At the r²SCAN level, a Ga atom (bonded to 5 O; 3.61 Å from the defect) at interstitial H (charge +1; as a hydroxyl; nearest metals Ga at 2.5 Å, In at 2.7 Å, Zn at 3.0 Å, In at 3.2 Å and Ga at 3.6 Å) in InGaZnO4 quenched into the amorphous state at 270 K ps⁻¹ (remark: such values missed their lab check; a learned potential made the glass; the sign means little, as η is near 1) shows a C_Q(⁷¹Ga) of 7.4 MHz and a η (EFG) of 0.97.
According to LAK on r²SCAN geometries, a Ga atom (bonded to 5 O at 1.90 to 1.95 Å) in amorphous In-Ga-O with In:Ga = 1:5 (defect-free, quenched sample 1) (remark: such values missed their lab check; a learned potential made the glass) has a C_Q(⁷¹Ga) of 13.7 MHz.